Within HSE06 hybrid DFT, CsNpV2O8 [C2/m] is found to have a theoretical Eg (direct) of 2.60 eV.